DFT results

[DFT-LDA] Ca2PbO3 in P-3m1: average volume per atom = 14.3 A^3/atom
[r²SCAN] orthorhombic ordered Zr0.75Ti0.25Se2 in #71: average volume per atom = 25.8 A^3/atom
[HSE] trigonal Hg2Mn6S7Se in #156 (remark: not the ground state): largest atomic spin magnetic moment = 4.543 Bohr magnetons
[r²SCAN] orthorhombic Ba2ZnO3 in #71, [100] axis strained by +2%, remaining dimensions unchanged: total energy per atom referenced to zero strain = 2.264 meV atom⁻¹, uniaxial stress σ (positive in tension) = 2.353 GPa